DFT results

When an oxygen vacancy defect (Vac_O) in bixbyite indium sesquioxide (charge +1, spin 1/2, about C1 symmetry, nucleus: In with 5 O at 2.10 to 2.18 Å, 4.12 Å from the atom with the most spin) is calculated with r2SCAN on HSE06 geometries (remark: probably depends on the cell's size), the e²Qq/h of ¹¹⁵In is 298 MHz and the Voronoi atomic spin population ρ is 0.056 electrons.
We ran DD-PBE0 on HSE06 geometries on a zinc vacancy defect (Vac_Zn) in IGZO in No. 10 (Ga and Zn ordered in rows, charge -1, spin 1/2, about Cs symmetry, nucleus: In with 6 O at 2.13 to 2.23 Å, 2.21 Å from the atom with the most spin, mean of 2 alike) (remark: this charge is never the stable one) and found that its e²Qq/h of ¹¹⁵In is 191 MHz and its Voronoi atomic spin population ρ is -0.006 electrons.